DFT results

SrSi2 (R-3m) by GGA-PBEsol -> density 3.282 g/cm³, mean distance to the nearest neighbour 2.696 Å, lattice constant a 3.891 Å, lattice constant c 16.65 Å, mean distance from the Sr site to its 8 nearest neighbours 3.225 Å; vs lab value: SrSi2 (phase not stated): density 3.35 g/cm³ (cubic)